1. NiSbAs (Pmn21): r2SCAN+rVV10, harmonic RMS displacement of Sb along one axis at 298 K (r2SCAN+rVV10) 0.0762 Å